Relaxed structures from a DFT study of interstitial O near the interface of SiO2 on Si3N4

They can include metastable forms and reference structures, such as a clean host or a free molecule. Learned potentials proposed many of the starting structures, and made any amorphous part.

A periodic cell (H11N81O76Si97, charge +1, net moment 1 μB), relaxed in r2SCAN:
265
Lattice="11.3 0 0 0 11.3 0 0.0291 0.0511 25.4063" pbc="T T T"
O 6.217 10.081 0.118
Si 6.889 8.588 0.215
Si 3.205 9.535 0.19
O 8.997 5.901 0.34
N 1.794 6.402 0.309
O 10.591 10.57 0.256
N 10.714 7.836 0.399
Si 9.681 2.249 0.58
O 5.038 5.889 0.768
N 4.194 8.265 0.756
N 1.681 9.195 0.828
O 11.132 2.932 0.855
Si 1.182 1.995 0.994
Si 6.178 4.769 1.043
O 3.754 10.954 0.952
N 8.37 3.104 1.207
Si 3.52 3.82 1.315
Si 5.574 10.873 1.323
Si 10.012 6.588 1.395
N 6.344 0.988 1.605
O 2.572 2.537 1.597
N 9.329 0.865 1.726
N 5.141 3.491 1.684
N 6.635 7.943 1.811
Si 10.663 11.119 1.817
Si 1.536 6.067 1.937
Si 7.86 1.597 2.003
N 11.205 5.466 1.98
N 0.737 0.856 2.173
Si 5.017 8.3 2.322
N 2.758 4.933 2.361
N 7.156 5.262 2.393
Si 1.218 9.091 2.517
Si 5.606 2.173 2.698
Si 8.113 3.882 2.739
N 5.086 9.977 2.729
N 10.936 9.738 2.787
Si 3.589 10.802 2.759
N 4.09 1.114 2.947
Si 7.413 6.899 2.945
N 9.165 7.103 2.884
H 10.183 9.059 2.863
N 1.453 7.482 3.03
N 7.195 2.53 3.331
Si 10.999 4.609 3.456
H 3.633 6.804 3.48
N 2.284 10.059 3.481
N 0.904 3.415 3.724
N 9.518 3.846 3.733
N 4.4 7.434 3.664
Si 0.755 1.682 3.79
Si 2.387 4.26 3.908
N 4.619 1.667 4.078
H 9.795 1.912 4.08
N 10.505 1.268 4.403
Si 9.666 6.724 4.534
N 11.168 5.993 4.637
N 6.821 7.371 4.562
N 2.439 5.717 4.736
Si 1.334 6.932 4.718
N 2.055 1.101 4.825
N 8.448 5.563 5.106
Si 1.897 10.686 5.087
H 7.396 2.457 5.2
N 3.266 3.563 5.2
Si 5.241 7.199 5.158
Si 3.459 1.943 5.388
Si 9.02 4.019 5.448
N 0.331 10.426 5.659
Si 10.284 0.33 5.766
N 9.265 7.799 5.832
Si 7.79 6.854 5.917
N 8.034 2.723 5.957
Si 3.259 5.066 6.041
N 4.854 5.672 6.034
N 1.833 7.73 6.206
N 3.084 10.156 6.224
N 8.913 10.711 6.27
H 10.866 4.966 6.356
H 5.53 10.726 6.445
N 5.06 8.284 6.54
N 10.18 4.274 6.636
Si 3.351 8.53 6.795
N 4.114 1.548 6.883
Si 9.286 9.107 6.886
Si 4.261 11.132 7.04
N 10.755 0.882 7.288
N 2.231 5.231 7.425
Si 5.791 5.285 7.448
N 7.005 6.566 7.392
Si 0.359 10.66 7.372
Si 7.457 2.495 7.563
N 6.059 3.559 7.695
N 7.69 9.178 7.736
Si 1.78 6.853 7.771
Si 7.975 10.917 7.762
N 6.781 0.884 7.943
Si 6.327 8.147 7.861
N 10.75 9.314 7.942
N 1.632 0.217 8.158
Si 4.677 2.6 8.212
Si 10.251 3.799 8.242
N 0.594 3.171 8.282
N 3.144 7.731 8.329
Si 0.527 1.507 8.424
N 8.924 2.719 8.502
Si 1.939 4.101 8.681
N 4.206 10.822 8.752
N 4.89 5.576 8.85
N 3.271 3.168 8.97
N 0.543 6.994 8.965
N 8.878 11.183 9.196
Si 5.651 0.378 9.278
Si 0.199 8.647 9.323
Si 4.274 7.043 9.452
N 5.608 8.16 9.468
Si 2.576 10.976 9.471
Si 9.39 1.485 9.611
N 10.199 4.873 9.576
H 5.249 5.024 9.622
N 5.075 1.859 9.781
N 1.66 9.568 9.889
N 11.074 1.285 9.978
H 9.325 4.883 10.082
N 1.663 4.861 10.203
Si 0.204 5.768 10.223
N 6.473 10.648 10.309
Si 3.54 2.316 10.483
N 2.387 1.01 10.692
Si 8.054 11.185 10.692
N 10.858 8.723 10.907
Si 5.851 9.15 10.859
N 8.419 1.593 10.998
N 3.832 6.515 11.039
H 8.759 7.076 11.046
Si 0.622 0.881 11.396
Si 2.893 5.042 11.383
Si 1.137 9.233 11.489
N 3.635 3.499 11.76
N 11.122 6.28 11.85
Si 9.931 7.571 11.781
O 7.021 8.753 11.947
N 4.441 9.2 11.914
Si 3.735 7.662 12.326
N 0.92 10.698 12.297
N 8.691 10.77 12.251
N 2.002 8.03 12.409
Si 9.06 1.188 12.516
N 10.76 1.621 12.61
O 2.198 5.441 12.806
O 5.596 4.763 12.929
Si 1.11 6.634 12.948
Si 7.416 9.956 13.018
N 6.068 11.085 13.045
Si 4.521 3.566 13.286
N 9.592 8.192 13.336
Si 4.587 10.269 13.328
H 10.156 9.014 13.529
O 3.238 11.154 13.536
O 5.397 2.266 13.616
O 8.027 1.647 13.705
N 4.634 7.074 13.754
Si 1.677 10.767 13.821
Si 5.995 5.987 13.913
O 7.443 6.774 13.898
Si 6.489 1.161 13.983
Si 0.106 1.911 14.144
O 1.22 3.072 14.165
O 0.789 6.895 14.524
Si 8.396 7.962 14.535
O 0.875 0.573 14.647
O 3.604 3.78 14.649
O 1.503 9.437 14.689
N 7.55 9.46 14.664
N 4.822 9.563 14.909
O 10.266 2.245 15.219
O 6.178 5.178 15.319
Si 4.49 7.933 15.252
Si 2.245 3.291 15.419
O 6.365 0.541 15.494
Si 1.501 8.026 15.461
Si 6.266 10.198 15.644
O 3.02 7.629 15.835
O 9.105 7.775 15.972
O 2.431 1.866 16.232
O 5.606 7.412 16.337
O 1.492 4.342 16.45
Si 6.309 5.981 16.712
Si 10.237 1.995 16.81
O 10.473 5.769 16.818
O 0.778 8.236 16.881
O 8.75 1.511 17.145
Si 9.285 6.781 17.229
O 0.084 0.962 17.261
O 7.802 6.107 17.337
O 6.162 9.945 17.251
Si 1.69 0.89 17.356
Si 0.185 4.652 17.401
O 1.966 10.565 17.466
O 10.557 3.353 17.597
O 5.453 5.132 17.747
Si 1.21 9.249 18.084
O 4.69 2.771 18.323
Si 7.971 1.769 18.527
O 7.284 3.238 18.546
O 9.666 7.495 18.65
Si 5.83 10.755 18.618
O 4.371 0.138 18.739
O 6.828 0.691 18.724
O 2.264 1.564 18.72
Si 5.805 3.889 18.701
O 11.097 9.708 18.74
O 0.599 5.112 18.882
Si 3.835 1.629 19.093
O 2.095 8.373 19.158
Si 9.975 8.836 19.52
O 9.05 1.486 19.694
O 8.562 9.582 19.748
O 6.025 9.822 19.939
O 5.748 4.57 20.164
O 3.856 6.526 20.162
Si 2.52 7.429 20.421
Si 0.751 4.95 20.477
O 3.96 2.103 20.634
O 1.848 3.78 20.7
Si 7.375 9.832 20.837
O 1.339 6.412 20.922
Si 4.851 5.578 21.048
O 10.591 8.711 21.032
Si 8.966 0.975 21.223
O 10.67 4.522 21.273
Si 3.154 3.219 21.471
O 7.667 11.309 21.493
O 10.237 0.043 21.597
O 2.903 8.418 21.665
O 3.992 4.529 21.949
O 5.808 6.504 21.95
O 8.961 2.39 22.024
O 7.3 8.688 21.989
Si 10.821 9.928 22.102
O 1.106 10.217 22.344
Si 10.064 3.516 22.43
O 2.695 2.409 22.772
Si 6.849 7.364 22.822
O 11.301 2.619 22.948
Si 2.172 9.139 22.886
O 8.131 6.449 23.231
O 10.117 9.412 23.465
Si 1.426 2.86 23.625
O 9.387 4.296 23.693
O 1.47 4.542 23.724
O 1.283 8.072 23.74
O 3.692 6.495 23.961
O 3.231 9.749 23.987
Si 8.364 5.333 24.398
N 6.159 7.738 24.36
Si 2.555 5.443 24.535
H 9.577 1.794 24.626
O 1.532 1.788 24.85
O 6.943 4.74 24.968
Si 4.751 7.083 25.064
Si 9.98 9.261 25.057
O 3.401 4.22 25.171
Si 1.056 7.905 25.324
O 8.45 8.965 25.393

A periodic cell (H11N81O76Si97, charge -1, net moment 1 μB), relaxed in r2SCAN:
265
Lattice="11.3 0 0 0 11.3 0 0.0291 0.0511 25.4063" pbc="T T T"
O 6.273 10.228 0.217
O 9.026 5.913 0.336
N 1.733 6.512 0.283
Si 6.83 8.701 0.259
N 10.673 7.91 0.434
Si 3.183 9.759 0.351
O 10.439 10.644 0.357
Si 9.551 2.256 0.74
O 5.034 5.956 0.69
N 4.163 8.383 0.819
N 1.633 9.291 0.885
O 11.009 2.952 0.971
Si 6.166 4.815 0.964
Si 1.111 2.055 1.058
Si 3.478 3.872 1.201
N 3.726 11.154 1.162
N 8.216 3.119 1.296
N 5.129 3.487 1.423
Si 10.008 6.619 1.413
Si 5.461 10.974 1.376
O 2.574 2.553 1.537
N 6.139 1.11 1.781
N 6.623 8.006 1.833
N 9.177 0.901 1.906
Si 1.512 6.128 1.908
Si 10.567 11.165 1.927
N 11.199 5.502 1.977
N 0.651 0.902 2.224
Si 7.655 1.653 2.15
N 2.696 4.987 2.223
N 7.102 5.319 2.357
Si 5.013 8.42 2.384
Si 1.259 9.178 2.586
Si 8.021 3.942 2.812
Si 5.336 2.373 2.873
Si 7.386 6.934 2.933
N 9.151 7.091 2.909
N 10.939 9.782 2.867
N 5.164 10.042 2.855
H 10.219 9.075 2.977
Si 3.716 11.008 2.969
N 1.459 7.522 3.052
Si 11.071 4.548 3.416
H 3.675 6.795 3.421
N 7.003 2.671 3.462
O 4.364 3.701 3.544
N 2.337 10.137 3.545
N 1.025 3.397 3.67
N 9.541 3.815 3.693
N 4.409 7.442 3.674
N 4.22 1.212 3.756
Si 2.683 4.168 3.781
Si 0.725 1.697 3.852
H 9.696 1.671 3.98
N 10.475 1.283 4.486
Si 9.693 6.644 4.53
N 11.21 5.926 4.628
N 6.821 7.305 4.59
N 2.54 5.625 4.673
Si 1.401 6.832 4.679
N 1.877 1.059 4.991
N 8.465 5.475 5.103
Si 5.228 7.117 5.15
Si 1.849 10.64 5.128
Si 3.436 1.772 5.234
H 7.387 2.468 5.197
N 3.135 3.402 5.391
Si 9.072 3.933 5.417
N 0.285 10.316 5.705
Si 10.277 0.263 5.786
Si 7.795 6.759 5.912
N 9.276 7.702 5.856
N 8.062 2.658 5.957
Si 3.229 4.964 6.046
N 4.832 5.588 6.044
N 1.852 7.626 6.197
H 10.94 4.846 6.33
N 3.058 10.072 6.26
N 8.909 10.63 6.278
H 5.555 10.556 6.486
N 10.216 4.2 6.626
N 5.052 8.186 6.56
N 4.174 1.414 6.766
Si 3.344 8.449 6.787
Si 9.287 9.022 6.887
Si 4.28 11.025 7.012
N 10.726 0.803 7.326
N 2.194 5.178 7.427
Si 5.777 5.205 7.435
N 7.005 6.479 7.396
Si 0.335 10.584 7.4
Si 7.46 2.436 7.54
N 6.048 3.479 7.664
Si 1.772 6.795 7.766
Si 6.326 8.064 7.845
N 7.69 9.1 7.751
Si 7.972 10.838 7.755
N 6.793 0.814 7.937
N 10.733 9.242 7.986
Si 4.654 2.492 8.098
N 1.618 0.148 8.171
Si 10.25 3.742 8.233
N 0.58 3.103 8.307
N 3.132 7.669 8.343
Si 0.524 1.441 8.421
N 8.916 2.672 8.508
Si 1.933 4.031 8.656
N 4.208 10.763 8.75
N 3.259 3.073 8.9
N 4.886 5.501 8.855
N 0.552 6.939 8.994
N 8.873 11.12 9.199
Si 5.653 0.323 9.253
Si 0.204 8.586 9.345
Si 4.274 6.978 9.438
N 5.612 8.092 9.469
Si 2.587 10.918 9.46
Si 9.392 1.425 9.591
N 10.208 4.809 9.584
H 5.249 4.946 9.622
N 5.076 1.808 9.729
N 1.667 9.516 9.91
N 11.072 1.221 9.986
H 9.309 4.885 10.038
N 1.673 4.786 10.2
Si 0.216 5.702 10.224
N 6.466 10.603 10.314
Si 3.555 2.267 10.429
N 2.399 0.963 10.691
Si 8.05 11.136 10.684
Si 5.851 9.097 10.84
N 10.871 8.67 10.939
N 8.425 1.539 10.993
N 3.834 6.469 11.041
H 8.772 7.019 11.078
Si 0.641 0.835 11.384
Si 2.9 4.996 11.368
Si 1.147 9.191 11.503
N 3.664 3.458 11.725
Si 9.951 7.514 11.803
N 11.14 6.221 11.868
N 4.444 9.157 11.913
O 7.013 8.706 11.953
Si 3.742 7.619 12.32
N 0.926 10.659 12.311
N 8.693 10.719 12.25
N 2.015 7.99 12.432
Si 9.072 1.137 12.502
N 10.769 1.576 12.612
O 2.216 5.393 12.806
O 5.622 4.731 12.939
Si 1.13 6.588 12.959
Si 7.41 9.917 13.009
N 6.069 11.052 13.039
Si 4.535 3.531 13.253
Si 4.586 10.237 13.309
N 9.606 8.144 13.359
H 10.16 8.979 13.529
O 3.246 11.132 13.536
O 5.414 2.237 13.599
O 8.043 1.604 13.699
N 4.648 7.038 13.758
Si 1.685 10.743 13.827
Si 6.005 5.954 13.928
O 7.456 6.742 13.931
Si 6.5 1.129 13.965
Si 0.118 1.889 14.136
O 1.233 3.053 14.148
O 0.817 6.865 14.542
O 3.62 3.748 14.624
Si 8.402 7.945 14.553
O 0.892 0.558 14.657
O 1.52 9.418 14.707
N 7.544 9.437 14.664
N 4.819 9.54 14.897
O 10.293 2.261 15.215
Si 4.505 7.91 15.244
O 6.183 5.155 15.344
Si 2.253 3.295 15.399
O 6.366 0.524 15.482
Si 1.523 8.007 15.477
Si 6.254 10.183 15.637
O 3.043 7.603 15.845
O 9.101 7.797 16.003
O 2.419 1.888 16.248
O 5.635 7.412 16.327
O 1.513 4.379 16.41
Si 6.325 5.982 16.724
Si 10.25 2.043 16.81
O 10.487 5.805 16.831
O 0.818 8.236 16.905
O 8.739 1.625 17.124
O 6.115 9.958 17.248
O 0.07 0.983 17.273
Si 9.296 6.807 17.263
Si 1.679 0.917 17.376
Si 0.227 4.699 17.393
O 7.819 6.108 17.351
O 1.959 10.594 17.479
O 10.611 3.392 17.593
O 5.451 5.17 17.772
Si 1.216 9.271 18.107
O 4.662 2.833 18.384
Si 7.961 1.822 18.517
O 6.828 0.727 18.649
O 7.258 3.282 18.595
Si 5.815 10.801 18.607
O 2.243 1.599 18.739
O 9.667 7.522 18.686
O 11.089 9.72 18.736
O 4.364 0.202 18.758
Si 5.784 3.945 18.757
O 0.667 5.177 18.858
Si 3.809 1.68 19.143
O 2.11 8.444 19.202
Si 9.974 8.874 19.56
O 9.053 1.508 19.657
O 8.553 9.614 19.755
O 6.022 9.884 19.929
O 5.734 4.653 20.2
O 3.849 6.615 20.241
Si 0.766 5.025 20.467
Si 2.516 7.526 20.502
O 3.92 2.142 20.685
O 1.869 3.864 20.694
Si 7.365 9.896 20.842
O 1.32 6.492 20.93
Si 4.846 5.655 21.115
O 10.591 8.793 21.069
Si 8.964 1.042 21.208
O 10.656 4.59 21.194
O 7.651 0.089 21.457
Si 3.133 3.284 21.524
O 10.225 0.111 21.589
O 2.872 8.524 21.735
O 8.938 2.479 21.956
O 3.994 4.581 21.988
O 5.82 6.572 21.992
O 7.264 8.778 22
Si 10.828 10.017 22.15
Si 10.042 3.607 22.379
O 1.109 10.332 22.358
O 2.632 2.5 22.817
O 11.27 2.711 22.892
Si 6.815 7.48 22.888
Si 2.167 9.271 22.982
O 8.131 6.607 23.268
O 10.114 9.544 23.512
O 9.36 4.415 23.599
Si 1.354 2.986 23.655
O 1.381 4.677 23.672
O 1.218 8.218 23.773
O 3.629 6.63 23.958
O 3.189 9.877 24.094
Si 8.374 5.435 24.378
N 6.078 7.885 24.374
Si 2.482 5.57 24.508
H 9.472 1.827 24.766
O 1.374 1.925 24.875
O 6.961 4.818 24.9
O 3.304 4.293 25.06
Si 4.676 7.22 25.098
Si 9.92 9.323 25.105
O 8.394 8.944 25.315
Si 1.024 8.037 25.37

A periodic cell (H11N81O76Si97), relaxed in r2SCAN:
265
Lattice="11.3 0 0 0 11.3 0 0.0291 0.0511 25.4063" pbc="T T T"
O 6.243 10.115 0.113
Si 6.877 8.614 0.231
Si 3.211 9.574 0.194
O 9.008 5.895 0.34
N 1.802 6.421 0.307
O 10.549 10.585 0.289
N 10.719 7.846 0.409
Si 9.582 2.222 0.592
O 11.033 2.919 0.811
O 5.052 5.923 0.79
N 4.194 8.296 0.764
N 1.685 9.223 0.827
Si 1.087 1.991 0.94
O 3.78 10.999 0.874
Si 6.154 4.761 1.077
N 8.297 3.098 1.231
Si 3.522 3.817 1.281
Si 5.528 10.907 1.285
O 2.462 2.62 1.402
Si 10.018 6.59 1.399
N 6.281 1.007 1.639
N 5.122 3.495 1.734
N 9.263 0.859 1.766
N 6.628 7.985 1.832
Si 1.55 6.081 1.937
Si 10.629 11.136 1.855
N 11.217 5.475 1.977
Si 7.784 1.603 2.06
N 0.702 0.883 2.168
N 2.768 4.941 2.334
Si 5.004 8.363 2.339
N 7.15 5.282 2.405
Si 1.261 9.136 2.533
N 5.06 10.036 2.708
Si 5.496 2.112 2.795
Si 8.072 3.881 2.765
N 10.959 9.751 2.806
Si 3.627 10.965 2.811
N 3.891 1.32 2.899
Si 7.408 6.918 2.944
N 9.166 7.105 2.886
H 10.225 9.054 2.89
N 1.475 7.506 3.034
N 7.138 2.552 3.378
Si 11.009 4.598 3.443
H 3.648 6.828 3.478
N 2.322 10.127 3.481
N 0.92 3.414 3.708
N 9.517 3.843 3.72
N 4.404 7.467 3.678
Si 0.784 1.684 3.801
Si 2.421 4.236 3.866
H 9.799 1.878 4.051
N 4.779 1.3 4.228
N 10.521 1.269 4.41
Si 9.675 6.713 4.531
N 11.18 5.987 4.628
N 6.833 7.371 4.573
N 2.445 5.686 4.721
Si 1.355 6.917 4.707
N 2.04 1.125 4.892
N 3.363 3.533 5.102
N 8.463 5.551 5.117
Si 1.911 10.713 5.096
H 7.407 2.455 5.186
Si 5.251 7.202 5.159
Si 3.575 1.895 5.3
Si 9.035 4.002 5.438
N 0.341 10.414 5.663
Si 10.3 0.323 5.763
N 9.277 7.787 5.835
Si 7.801 6.843 5.919
N 8.045 2.712 5.956
Si 3.293 5.014 5.994
N 4.87 5.668 6.031
N 1.855 7.707 6.2
N 3.081 10.15 6.247
H 10.897 4.934 6.335
N 8.928 10.702 6.27
N 5.07 8.278 6.548
H 5.541 10.709 6.479
N 10.205 4.25 6.622
Si 3.36 8.527 6.794
N 4.116 1.557 6.888
Si 9.299 9.097 6.882
Si 4.267 11.142 7.032
N 10.759 0.87 7.295
N 2.265 5.193 7.4
Si 5.8 5.278 7.443
N 7.016 6.56 7.397
Si 0.37 10.65 7.371
Si 7.465 2.49 7.554
N 6.069 3.553 7.698
Si 1.811 6.818 7.748
N 7.702 9.171 7.74
Si 7.987 10.909 7.755
Si 6.336 8.142 7.854
N 10.763 9.302 7.945
N 6.799 0.878 7.95
N 1.635 0.206 8.171
Si 4.68 2.586 8.201
Si 10.265 3.79 8.23
N 0.605 3.162 8.289
N 3.158 7.71 8.327
Si 0.537 1.498 8.419
N 8.933 2.716 8.502
Si 1.958 4.087 8.669
N 4.214 10.82 8.756
N 4.905 5.565 8.853
N 3.286 3.161 8.985
N 0.569 6.973 8.951
N 8.891 11.173 9.195
Si 5.66 0.373 9.272
Si 0.223 8.626 9.309
Si 4.287 7.031 9.446
N 5.619 8.152 9.468
Si 2.592 10.967 9.469
Si 9.401 1.478 9.601
N 10.211 4.869 9.566
H 5.27 5.011 9.62
N 5.091 1.852 9.786
N 1.68 9.552 9.89
N 11.084 1.282 9.98
H 9.338 4.868 10.075
N 1.679 4.852 10.196
Si 0.22 5.757 10.208
N 6.481 10.643 10.312
Si 3.556 2.304 10.483
N 2.399 0.999 10.702
Si 8.063 11.178 10.684
N 10.874 8.703 10.897
Si 5.859 9.143 10.851
N 8.43 1.584 10.994
N 3.846 6.505 11.041
H 8.768 7.064 11.046
Si 0.637 0.874 11.387
Si 2.905 5.032 11.375
Si 1.147 9.222 11.482
N 3.646 3.489 11.766
N 11.135 6.266 11.844
Si 9.946 7.557 11.773
O 7.024 8.744 11.95
N 4.45 9.191 11.916
N 8.698 10.762 12.25
Si 3.743 7.653 12.322
N 0.921 10.686 12.294
N 2.012 8.022 12.413
Si 9.069 1.178 12.508
N 10.769 1.611 12.609
O 2.21 5.431 12.803
O 5.608 4.754 12.939
Si 1.121 6.623 12.941
Si 7.42 9.951 13.012
N 6.071 11.08 13.047
Si 4.527 3.559 13.286
N 9.603 8.181 13.33
Si 4.591 10.261 13.322
H 10.159 9.01 13.514
O 3.242 11.144 13.537
O 5.404 2.262 13.627
O 8.036 1.64 13.701
N 4.642 7.066 13.758
Si 1.679 10.758 13.814
Si 6.001 5.981 13.918
O 7.452 6.765 13.905
Si 6.498 1.155 13.98
Si 0.113 1.904 14.139
O 1.225 3.069 14.166
O 0.798 6.884 14.521
Si 8.406 7.958 14.531
O 0.885 0.569 14.646
O 3.61 3.774 14.653
O 1.502 9.432 14.69
N 7.556 9.455 14.661
N 4.827 9.558 14.907
O 10.275 2.244 15.216
O 6.182 5.175 15.328
Si 4.494 7.928 15.251
Si 2.249 3.29 15.417
O 6.375 0.536 15.494
Si 1.504 8.02 15.457
Si 6.27 10.194 15.64
O 3.024 7.627 15.835
O 9.111 7.776 15.972
O 2.428 1.867 16.237
O 5.607 7.41 16.343
O 1.498 4.347 16.446
Si 6.313 5.982 16.72
Si 10.238 2 16.807
O 10.475 5.771 16.817
O 0.779 8.234 16.876
O 8.744 1.535 17.137
Si 9.29 6.786 17.232
O 6.153 9.946 17.249
O 0.079 0.96 17.261
O 7.807 6.112 17.34
Si 1.686 0.89 17.358
Si 0.192 4.657 17.399
O 1.962 10.566 17.468
O 10.566 3.356 17.594
O 5.461 5.135 17.76
Si 1.206 9.246 18.083
O 4.685 2.779 18.34
Si 7.97 1.773 18.526
O 7.28 3.242 18.568
Si 5.825 10.76 18.616
O 4.367 0.149 18.748
O 6.824 0.696 18.706
O 2.256 1.567 18.722
Si 5.801 3.895 18.722
O 9.67 7.497 18.654
O 11.093 9.705 18.74
O 0.609 5.117 18.877
Si 3.825 1.638 19.107
O 2.092 8.371 19.154
Si 9.97 8.839 19.53
O 9.055 1.469 19.679
O 8.552 9.579 19.743
O 6.02 9.828 19.935
O 5.737 4.577 20.182
O 3.841 6.525 20.17
Si 2.51 7.434 20.428
Si 0.731 4.963 20.478
O 3.935 2.115 20.645
O 1.824 3.792 20.716
Si 7.369 9.832 20.839
O 1.319 6.424 20.92
O 10.579 8.725 21.043
Si 4.838 5.587 21.068
Si 8.959 0.981 21.219
O 10.631 4.556 21.247
Si 3.128 3.228 21.493
O 7.658 11.315 21.481
O 10.228 0.054 21.604
O 2.888 8.425 21.663
O 8.93 2.411 21.989
O 3.973 4.535 21.96
O 5.796 6.519 21.957
O 7.29 8.691 21.988
Si 10.817 9.941 22.12
O 1.104 10.225 22.334
Si 10.026 3.544 22.408
O 2.668 2.41 22.786
Si 6.834 7.377 22.846
O 11.277 2.653 22.883
Si 2.165 9.145 22.895
O 8.113 6.458 23.243
O 10.118 9.436 23.484
Si 1.377 2.847 23.624
O 9.348 4.304 23.674
O 1.265 8.089 23.743
O 1.464 4.523 23.777
O 3.685 6.533 23.962
O 3.229 9.751 23.979
Si 8.34 5.339 24.415
N 6.145 7.762 24.371
Si 2.571 5.452 24.544
H 9.448 1.769 24.636
O 1.383 1.713 24.79
O 6.923 4.753 24.987
O 3.497 4.273 25.135
Si 4.742 7.103 25.086
Si 9.972 9.268 25.08
Si 1.063 7.926 25.337
O 8.446 8.934 25.381
